Simulation summary

The reaction HCl(g) → HCl(surface, split or whole) on α-quartz SiO2(10-10) with 7.6 vicinal silanols per nm², after adsorbing 0.8 HCl per nm² (1.31 nm² cell) was studied in (RPA+rSE)@PBEsol//r2SCAN+rVV10 (remark: not checked against measurements), where its ΔE$_{r}$ averaged over coverage from 0 to this value equals -0.30 eV.
Within CCSD(T) with a fixed core hole on r2SCAN+rVV10 geometries, a Si atom (bonded to 2 H and 2 Si) of gaseous trisilane (Si3H8) (isolated molecule) is found to have a Si 2p3/2 binding energy shift relative to Si bonded to 4 H in gas-phase SiH$_{4}$ of -0.93 eV.
Within DFT-PBEsol, the band of the antisymmetric Si-C stretch of CH3 bonded to Si (mixed with the rock of CH3 bonded to Si; 2 modes per cell) at the reacting site after the step Si-H* + SiMe3(NMe2) → Si-SiMe3* + HNMe2 on Si(110), with one H on each top Si atom (1.3 nm² cell) (remark: not checked against measurements; the product may have lower forms; rough, from few k-points) is found to have an I$_{IR}$ per cell (in-plane, x + y) of 9.6 km/mol.
Within r2SCAN+rVV10, a surface Si atom (bonded to 3 Ge, and to Zr of the adsorbate; 0.2 Å above the adsorbate-free surface's top heavy atom) beside the adsorbed product of the step Si-H* + ZrCp(NMe2)3 → Si-Zr(C5H5)(NMe2)2* + HNMe2 on Si$_{0.5}$Ge$_{0.5}$(100)-(2×1):H with one H per dimer atom (coverage 0.82 per nm²) (remark: one random arrangement of the alloy; the product may have lower forms) is found to have a smallest bond length d(Si–Ge) of 2.42 angstrom, a max. Si-Ge bond distance of 2.47 angstrom and a silicon–zirconium bond distance to the adsorbate of 2.85 angstrom.
A Sb-on-N substitution in ZrN (Fm$\bar{3}$m) (rich limits set by the pure elements or spontaneous vacancies, ignoring other compounds) was studied in optB86b-vdW on r2SCAN geometries (remark: not checked against measurements), where its solution energy of Sb under Zr-rich conditions, relative to bulk Sb equals 5.93 eV and its solution energy of Sb under N-rich conditions, relative to bulk Sb equals 8.75 eV.
Within DFT-HSE06, interstitial H near the interface of SiO2 on Ge(001) (2.4 Å into the amorphous SiO2 from interface 2, bonded to 1 O at charge +1, bonded to 1 H at charge -1, Fermi level at the VBM of Ge, against H2 molecules) (remark: one site in one model; its depth differs with its charge; not checked against measurements) is found to have an E$_{f}$ (q = +1) of -0.13 eV.
Within PBEsol ΔSCF on r2SCAN+rVV10 geometries, a Cl atom (in Cl2HSi; bonded to Si) of reacted SiHCl3 (split into Cl2HSi (on N and Si) and Cl (on Si)) on pristine (0001) facet of β-phase Si$_{3}$N$_{4}$ (coverage 0.67 per nm²) (remark: not checked against measurements; the surface is metastable, as it has a lower form; other products may be lower) is found to have a Cl 2p3/2 binding energy minus that of Cl bonded to Si in gaseous SiHCl$_{3}$ of -0.60 eV.
Within RPBE//rev-vdW-DF2, Al(CH$_{3}$)$_{3}$(a) + MoO$_{2}$I$_{2}$(a) → Al(CH$_{3}$)$_{3}$I(a) + MoO$_{2}$I(a) on a Mo(111) surface (remark: this method puts whole depositions too far uphill; a bond is so stretched that an adsorbate may be little more than its pieces; a pose with a barely broken bond is lower) is found to have a reaction energy E$_{rxn}$, non-interacting separate adsorbates of 1.73 eV.
Within r2SCAN+rVV10, the etch step XeF2(g) → F (on 1 C) + XeF (on 1 C) (XeF2 breaking its Xe-F bond) on unterminated diamond(100) (2×1) with symmetric surface dimers (1.01 nm² cell) (remark: r2SCAN+rVV10's magnetism here may be an artefact; charges from the smooth valence density) is found to have a net Bader charge on the atoms originating from the gas at the transition state of -0.18 e and a total Bader charge Q of the gas-derived atoms in the adsorbed-product structure of -0.56 e.
Within DD-PBE0 on HSE06 geometries, a pair made of an Y-on-Zr substitution and a Nb-on-Zr substitution in monoclinic ZrO$_{2}$ (charge -1, spin 1/2, about C1 symmetry, nucleus: Nb with 7 O at 2.01 to 2.28 Å, part of the defect and with the most spin) (remark: transition-metal guests' couplings missed their lab check; much of the isotropic part may be the PAW potential's error; the PAW potential put a test molecule's isotropic part far off; the orbital term is left out, and may be large) is found to have a ⁹³Nb Fermi contact hyperfine coupling a$_{iso}$ of -234 MHz.
Within DFT-HSE06, vanadium (V, which isn't a vacancy) on Hf's site in HfSiO4 (I41/amd) (charge 0, spin 1/2, about D2d symmetry, nucleus: O with 1 Si at 1.63 Å, 1 Hf at 2.11 Å and 1 V at 2.17 Å, 2.17 Å from the atom with the most spin, mean of 4 alike) is found to have a p-orbital spin population in the atom's PAW sphere of -0.023 electrons.
A free-standing [10$\bar{1}$0] nanowire (d = 0.74 nm) of Pd$_{2}$Al$_{3}$ (P$\bar{3}$m1) (20 atoms per repeat, as Al12Pd8, 300 K, current along the wire) was studied in PBEsol + non-self-consistent spin-orbit coupling on rescaled r2SCAN geometries (remark: not checked against measurements; partly reconstructed from the ideal cut; a lower structure may have been missed; very sensitive to the Fermi level), where its ballistic conductance G with a rigid -0.2 eV shift of the Fermi level equals 1.32 G₀, its ballistic conductance G with a rigid -0.1 eV shift of the Fermi level equals 1.20 G₀, its ballistic conductance G with a rigid +0.1 eV shift of the Fermi level equals 3.16 G₀ and its ballistic conductance G with a rigid +0.2 eV shift of the Fermi level equals 2.56 G₀.
Within r2SCAN with semicore states, an O atom (bonded to 3 In at 2.06 to 2.13 Å) in amorphous InGaZnO_x (In/Ga/Zn molar ratio 3/2/1) (defect-free, quenched sample 6) (remark: such values missed their lab check; a learned potential made the glass) is found to have an oxygen-17 quadrupolar coupling C_Q of 5.50 MHz.
Within rev-vdW-DF2, gaseous Fe(C11H18NS)(C5H5) (from the crystal with space group P21/c, 4 formula units per primitive cell, an ordered model of a disordered crystal) is found to have an electric dipole moment of 1.78 D and a mean distance between bonded iron and carbon atoms of 2.032 angstrom.
A pair made of a Zn-on-Al substitution and a N-on-O substitution in α-Al$_{2}$O$_{3}$ (charge +1, spin 1/2, about C1 symmetry, nucleus: Al with 5 O at 1.86 to 1.96 Å and 1 N at 2.03 Å, 2.03 Å from the atom with the most spin) was studied in DFT-HSE06 (remark: this charge is never the stable one; the isotropic part lacks core polarization), where its ²⁷Al isotropic hyperfine coupling constant equals -20.1 MHz and its b(²⁷Al) = (A$_{∥}$ − A$_{iso}$)/2 equals 0.77 MHz.
Ti on Hf's site next to Zr on Hf's site in HfO2 (Pca21) (charge -1, spin 1/2, about C1 symmetry, nucleus: O with 2 Hf at 2.02 to 2.10 Å and 1 Ti at 2.10 Å, 2.1 Å from the atom with the most spin) was studied in DD-PBE0 on HSE06 geometries (remark: the electron may be partly the host's own), where its ¹⁷O isotropic hyperfine coupling constant equals 2.91 MHz, its ¹⁷O anisotropic hfi parameter (A∥ − a)/2 equals -1.41 MHz, its nuclear quadrupole coupling constant of ¹⁷O equals 1.52 MHz and its spin density integrated over the atom's Voronoi cell equals 0.008 electrons.
Within PW6B95-D3(BJ)//ωB97X-D3(BJ), the reactant complex of the gas-phase abstraction SnCl4 + SiCl3 → SnCl3 + SiCl4 (doublet) (remark: not checked against measurements) is found to have a ΔH_298 with respect to the isolated reactants of -16.6 kJ/mol.
The reaction Ca* + PMe3(g) → Ca(PMe3)* at a top Ca atom (originally bonded to 7 F) on CaF2(111) (1.52 nm² cell) was studied in RPBE//r2SCAN+rVV10 (remark: not checked against measurements), where its reaction energy of the ligand's uptake equals -0.07 eV.
Within PBE0-D3(BJ) on a saddle from the learned potential OrbMol-v2, the gas-phase protolysis Co(EtCp)2 + HCl → Co(EtCp)Cl + EtCpH (EtCpH: 1-ethylcyclopentadiene) (remark: not checked against measurements; DFT didn't confirm this saddle) is found to have a transition-state electronic energy relative to the separated reactants (doublet path, step 1 of 2) of 49.4 kJ/mol.
Within ωB97X-D3(BJ), the product complex for the gas-phase ligand-exchange reaction MoF$_{5}$ + SiH$_{2}$Cl$_{2}$ → MoHF$_{4}$ + SiHCl$_{2}$F (doublet) is found to have a d(Mo–F) for the bond broken by the reaction of 2.60 angstrom, a Mayer bond index of the Mo-F bond that the reaction cleaves of 0.09, a d(Si–H) for the bond broken by the reaction of 5.35 angstrom, a Mayer bond index of the Si-H bond that the reaction cleaves of 0.00, a d(Mo–H) for the bond formed by the reaction of 1.65 angstrom and a Mo–H Mayer BO (bond made in the reaction) of 0.97.
Within DFT-HSE06, a Mo-on-Ti substitution in rutile TiO$_{2}$ (P4$_{2}$/mnm) (charge +1, spin 1/2, about Cs symmetry, nucleus: Mo with 6 O at 1.79 to 2.09 Å, part of the defect and with the most spin) (remark: its structure isn't quite that of the measured centre) is found to have a spin density integrated over the atom's Voronoi cell of 0.787 electrons, a PAW-sphere s spin population of the atom of 0.004 electrons, a d contribution to the site's PAW-sphere spin magnetisation of 0.742 electrons and a f-orbital spin population in the atom's PAW sphere of 0.001 electrons.
wurtzite AlN with Sr on 25% of the cation sites and Ge on 25% of the cation sites (stress-free, one quasi-random Al24Sr12Ge12N48 cell) was studied in r2SCAN+rVV10, where its mean net Bader charge of Al equals 2.48 e, its mean net Bader charge of Sr equals 1.44 e, its mean net Bader charge of Ge equals 1.98 e and its mean net Bader charge of N equals -2.10 e.
A Ga atom (bonded to 4 O at 1.81 to 1.92 Å) (the lower in coupling of 2 such) in amorphous InGaZnO_x (In/Ga/Zn molar ratio 1/4/1) (defect-free, quenched sample 7) was studied in LAK on r2SCAN geometries (remark: such values missed their lab check; a learned potential made the glass), where its ⁷¹Ga C_Q equals -19.2 MHz.
a Se vacancy with added Cl near the interface of amorphous HfO2 on monolayer WSe2 (1.6 Å into the monolayer WSe2 from interface 1) was studied in HSE06+D3(BJ) (remark: one site in one model; this method missed its lab check), where its Fermi contact coupling of 183W at the atom carrying the most spin, charge state 0 equals -2.0 MHz.
Within DFT-r2SCAN, an O atom (bonded to 1 In and 3 Zn; 2.94 Å from the defect) at interstitial H (charge -1; as H on metal; nearest metals Ga at 1.7 Å, In at 1.9 Å, Zn at 2.8 Å, Zn at 2.9 Å and Zn at 3.2 Å) in amorphous InGaZnO_x (In/Ga/Zn molar ratio 1/1/2) (remark: such values missed their lab check; a learned potential made the glass; usually not the lowest form at this charge) is found to have an oxygen-17 quadrupolar coupling C_Q of 2.10 MHz and an electric-field-gradient (EFG) asymmetry η of 0.52.
An ordered monolayer of the alcohol C18H38O (R-OH → RO* + H*, R = octadecyl, H* on a surface anion) on bare MgO(100) surface (3.79 molecules per nm², 1 per cell) was studied in BEEF-vdW on rev-vdW-DF2 geometries (remark: this kind of calculation missed its lab check; such changes were mostly too negative; protons moved, so the layer isn't quite the equation's product), where its work function shift ΔΦ on coating (vacuum-level step, excluding band bending) equals -0.48 eV.
An O atom (bonded to 2 In and 2 Zn at 1.89 to 2.19 Å) in amorphous InZnO_x (In/Zn = 2/1) (defect-free, quenched sample 5) was studied in r2SCAN with semicore states (remark: such values missed their lab check; a learned potential made the glass), where its oxygen-17 quadrupolar coupling C_Q equals 2.15 MHz.
A Ga atom (bonded to 3 O at 1.76 to 1.80 Å; 1.8 Å from the defect's centre; 2.7 Å into the amorphous InGaZn4O7 from the interface) at an O vacancy (charge +2; 2.0 Å into the amorphous InGaZn4O7 from the interface) in a stack of HfO$_{2}$ on InGaZn$_{4}$O$_{7}$ (both amorphous) was studied in r2SCAN ΔSCF on HSE06 geometries (remark: atoms' shifts narrowly missed their lab check; one small model of the interface; includes a wider rearrangement of the stack; atoms move off their sites), where its Ga 2p core-electron binding energy shift (ΔCEBE), zeroed at the interior average of the amorphous InGaZn$_{4}$O$_{7}$ film without the defect equals 0.61 eV.
Within HSE06-D3(BJ)//r2SCAN+rVV10, the etch step *InCl2 + Cl2(g) → *InCl2-Cl + Cl (on 1 As and 1 In), where Cl is shared with In (Cl2 splitting its Cl-Cl bond; once the site has reacted with 2 Cl2) on bare In$_{0.5}$Ga$_{0.5}$As(110) surface (1.46 nm² cell) (remark: not checked against measurements; a barrierless path may exist; a lower path may exist; a surface atom is also pulled from its site; the alloy is an ordered stand-in; the saddle may be that of another motion) is found to have a forward barrier measured from an intermediate of 0.43 eV, a transition-state energy relative to the separated reactants of -0.38 eV and an overall activation barrier (maximum energy increase from any state to a subsequent one) of 0.43 eV.
ferroelectric orthorhombic (Pca2_1) Hf$_{0.5}$Zr$_{0.5}$O$_{2}$(001) sandwiched between short-circuited Si-terminated CoSi$_{2}$(001) electrodes (8 cation planes thick, ordered alloy, fluorite-type CoSi2 strained to fit the film, abrupt single-domain model, polarization counted from cubic fluorite, with 1/2 F added for each outermost cation at its top interface, polarized away from the top interface, planes counted from the interface that the polarization points away from) was studied in r2SCAN+rVV10 (remark: not checked against measurements; the electrode is strained by up to 5.1%; an electrode reconstructed), where its average Bader charge of the cations in cation plane 1 equals 2.62 e, its average Bader charge of the cations in cation plane 2 equals 2.67 e, its average Bader charge of the cations in cation plane 3 equals 2.67 e, its average Bader charge of the cations in cation plane 4 equals 2.67 e, its average Bader charge of the cations in cation plane 5 equals 2.67 e and its average Bader charge of the cations in cation plane 6 equals 2.67 e.
the product complex (PC) for the abstraction InF$_{3}$(g) + GeH$_{3}$(g) → InF$_{2}$(g) + GeH$_{3}$F(g) (doublet) was studied in ωB97X-D3(BJ), where its d(In–F) for the bond broken by the reaction equals 2.29 angstrom, its Mayer bond index of the In-F bond that the reaction cleaves equals 0.21, its d(Ge–F) for the bond formed by the reaction equals 1.81 angstrom and its Ge–F Mayer BO (bond made in the reaction) equals 0.69.
Within ωB97M-V/C-PCM//B3LYP-D4 with no outer waters, the aqueous half-reaction [GeF(OH)4]⁻ + 2 H⁺ + 2 e⁻ ⇌ [GeF(OH)2]⁻ + 2 H2O (remark: the same calculation in ωB97M-V/SMD missed its lab check) is found to have a standard potential E° vs. SHE of -0.14 V.